- Y8CoAg2 in C2/m: optPBE-vdW average DOS within approximately ±0.4 eV of the Fermi level 1.021 states/eV per atom
- C12H16Cl2AgN4O2 in P-1: rVV10 (remark: doubtful: a missing or small moment may come from starting with too little spin, or none) average DOS within approximately ±0.4 eV of the Fermi level 0.074 states/eV per atom